DFT results

## Rb4Cl3Br (No. 139), K incorporated on the Rb sublattice (next to 2 Br and 4 Cl), 1 of 16 replaced
r2SCAN+D4 results
ΔE_sub: 0.0 eV

## Mn5 Nb4 V1 (P4/mmm, #123)
PBEsol results
remark: without LO-TO splitting
highest Γ-point phonon frequency: 340 cm-1

## Cd1 Cl6 Mn1 Na2 (R3, #146), Mnᵢ× defect, 30-site supercell
PBEsol results
remark: doubtful
calculated largest spacing between adjacent energy levels near the Fermi level: 0.486 eV

## Cu2 S1 Se1 Te1 Zr1 (P1̄, #2), Se_Cu× defect (next to 1 Cu, 2 S, 2 Se and 2 Zr), 24-site supercell
r2SCAN results
average outward movement of the atoms coordinating the defect site: 0.178 angstrom
largest displacement magnitude among host-lattice atoms: 0.790 angstrom

## Al4 B1 Ga3 N8 (Cm, #8), Ga_Al× defect (site 2 of 3), 32-site supercell
r2SCAN results
calculated largest spacing between adjacent energy levels near the Fermi level: 3.355 eV
calculated occupied-unoccupied gap: 3.355 eV

## Ga2 Ir2 La1 (I4/mmm, #139), v_Ga× defect, 25-site supercell
r2SCAN results
average outward movement of the atoms coordinating the defect site: -0.152 angstrom
largest displacement magnitude among host-lattice atoms: 0.206 angstrom

## tetragonal manganese mononitride, Mg_Mn defect, on 1 of 16 sublattice sites
r2SCAN-L results
density of electronic states g(E) within roughly 0.4 eV on either side of the Fermi level: 0.356 states/eV per atom
spin polarization near the Fermi level: 2.71 %
cell spin magnetic moment: 4.266 μ_B
highest spin moment of any atom: 3.389 μ_B

## Zn₃V₂O₈ (zinc orthovanadate) (Cmce, #64), P_Zn defect (site 1 of 2), on 1 of 6 sublattice sites
HSE06 results
remark: doubtful: it includes the strain energy of another functional's geometry
ΔE_sub: 1.7 eV

## Al1 As3 Ga5 Sb3 (Cm, #8), Se_As defect (site 3 of 3), on 1 of 9 sublattice sites
HSE06 results
remark: doubtful: it includes the strain energy of another functional's geometry
ΔE_sub: 0.6 eV

## K1 O3 Ru1 (R3̄m, #166), Fe_Ru defect, on 1 of 8 sublattice sites
AM05 results
density of electronic states g(E) within roughly 0.4 eV on either side of the Fermi level: 0.342 states/eV per atom
spin polarization near the Fermi level: -5.81 %
cell spin magnetic moment: 1.539 μ_B
highest spin moment of any atom: 1.198 μ_B

## As1 Hf4 Ni2 P1 (P1̄, #2)
HISS results
remark: doubtful: it includes the strain energy of another functional's geometry
formation energy referenced to the P21/m phases of Hf₂NiP and Hf₂NiAs: 2.710 meV per atom

## Ag3 Pt2, thin (110)-oriented layer, thickness ≈ 9 Å, indexed as {210} in the underlying cubic cell
HSE06 results
density of electronic states g(E) within roughly 0.2 eV on either side of the Fermi level: 0.399 states/eV per atom

## Ag2 Ga2 Ge1 O6 (C2/m, #12)
MACE-MPA-0 (machine-learned potential) results
E_f: -1.5 eV/atom

## Mo3 Se8 V1 (Pmm2, #25)
LDA results
density of electronic states g(E) within roughly 0.4 eV on either side of the Fermi level: 0.360 states/eV per atom

## HfZr3WC5 (R3m), neutral Hf-on-Zr antisite (site 2 of 3), 30-atom cell
r2SCAN results
remark: doubtful: the cells may differ in a second way, such as a distortion that only some of them made, so their differences needn't come from the stated change
density of electronic states g(E) within roughly 0.4 eV on either side of the Fermi level: 0.186 states/eV per atom

## Ni1 Rh2 (Pmmn, #59)
r2SCAN+rVV10 results
magnetization M: 0.5 μB per atom

## Hf1 O8 Ta2 Ti1 (Cm, #8), v_O× defect (site 7 of 8), 36-site supercell
r2SCAN results
remark: doubtful: the average over energy may be far from the value at the Fermi level itself, and can even change the other way
density of electronic states g(E) within roughly 0.4 eV on either side of the Fermi level: 0.239 states/eV per atom

## Ta2C (P-31m), (10-10) surface, 17.1 Å film
r2SCAN results
workfunction: 3.5 eV

## Ca8 N4 P1 (F4̄3m, #216), C_N defect, 6.25% C substitution
v2-sregTM results
remark: doubtful: the average over energy may be far from the value at the Fermi level itself, and can even change the other way
density of electronic states g(E) within roughly 0.4 eV on either side of the Fermi level: 0.257 states/eV per atom

## MgNi2Sb (Fm-3m), Pb substituting for Sb, 1 in 8
r2SCAN results
lattice parameter a: 6.126 angstrom
doped-site bond distance d_avg, averaged over the 8 nearest neighbours: 2.738 angstrom
volume change per atom: 0.758 %

## Cd5 Pb1 S6 (Pm, #6)
r2SCAN results
lattice parameter a: 7.095 angstrom
b-axis length: 4.203 angstrom
unit-cell edge length c: 10.63 angstrom

## FeAlO4 (I41md)
HSE06 results
remark: not the ground state
magnetization M: 0.5 μB per atom

## ordered Sn₀.₅Ge₀.₅ (R3̄m, #166), Si_Sn defect (next to 4 Ge), on 1 of 16 sublattice sites
r2SCAN+rVV10 results
ΔE_sub: 0.3 eV

## Al2 Au1 Co2 Ir1 Mn2 (P4̄m2, #115)
TASK results
density of electronic states g(E) within roughly 0.4 eV on either side of the Fermi level: 0.335 states/eV per atom
spin polarization near the Fermi level: 4.56 %
highest spin moment of any atom: 3.849 μ_B

## Y2NiZn (Fm-3m), Cu substituting for Ni, 12.5% Cu
HSEsol results
density of electronic states g(E) within roughly 0.4 eV on either side of the Fermi level: 0.526 states/eV per atom

## Cd1 Na2 S4 Sn1 (I4̄, #82), (100)-oriented surface, 6.4-Å-thick slab
PBEsol results
surface energy γ: 0.4 J/m^2

## Pb1 Pd1 Yb1 (P6̄2m, #189), (101̄0)-oriented surface, 20.3-Å-thick slab
HSE12s results
remark: doubtful: it includes the strain energy of another functional's geometry
surface energy γ: 0.8 J/m^2

## Ba2 Se3 (Cmc2₁, #36), (010)-oriented surface, 4.4-Å-thick slab
HSE12 results
remark: doubtful: it includes the strain energy of another functional's geometry
surface energy γ: 0.2 J/m^2

## Al5 As2 Ga2 P5 (Cm, #8), v_Al× defect (site 5 of 5), 28-site supercell
HSE06 results
calculated largest spacing between adjacent energy levels near the Fermi level: 1.439 eV
calculated occupied-unoccupied gap: 0.000 eV

## Ca4SeTe3 (Cmmm)
optB86b-vdW results
remark: doubtful: it includes the strain energy of another functional's geometry
E_f: -1.8 eV/atom

## ZrNb3Fe4P4 (Pm)
r2SCAN results
density of electronic states g(E) within roughly 0.4 eV on either side of the Fermi level: 0.502 states/eV per atom
VRH shear modulus G: 144.1 GPa
E_VRH: 362.6 GPa
formation energy referenced to the Pnma phases of ZrFeP and NbFeP: 1.545 meV per atom
ν_H: 0.258
polycrystalline longitudinal sound velocity: 7.568 km/s

## VGe₂ (vanadium digermanide) (I4/mmm, #139)
PBEsol results
density of electronic states g(E) within roughly 0.2 eV on either side of the Fermi level: 0.426 states/eV per atom
avg. Fermi velocity v_F: 4.849 10⁵ m/s